Simulation summary

## In-Ga-O in the amorphous phase (In:Ga at. ratio 1:1), In atom (bonded to 6 O; 3.88 Å from the defect) at an O vacancy (charge 0; the missing O was bonded to 3 In and 1 Ga; nearest metals In at 1.6 Å, In at 2.0 Å, Ga at 2.4 Å, In at 2.4 Å and In at 3.7 Å)
r2SCAN results
remark: not checked against measurements; a learned potential made the glass; with the core hole its sign may differ
In 1s binding energy shift without final-state effects, relative to the In average in the defect-free film: -0.05 eV
initial-state In 1s core-level binding energy shift relative to the same atom in the defect-free structure: -0.03 eV

## GaP (space group F-43m) doped with 3.9×10²⁰ cm⁻³ Mg occupying 1.56% of the Ga sublattice, periodically repeated neutral dopants, lattice constants fixed at the undoped r2SCAN values, no SOC
r2SCAN results
remark: not checked against measurements
depth of the Fermi level below the VBM (pristine host, same hole density, compensating jellium): 0.137 eV